First-principles data

titanium chromium nitride Ti5CrN6 in C2/m, Hf replacing Ti (Hf_{Ti}) (site 3 of 3), 1 of 15 replaced by PBEsol (remark: not the ground state) => lattice constant a 5.154 Å, lattice parameter b 8.926 Å, c 5.144 Å, mean dopant–neighbour distance over the 6 closest atoms 2.149 Å, relative change in volume per atom 1.555 %
Ca-Y compound CaY3 in P-6m2, Sr replacing Y (Sr_{Y}) (next to 12 Y), 1 of 27 replaced by r2SCAN+D3(BJ)-ATM => density of states within about 0.4 eV of the Fermi energy 1.629 states/eV per atom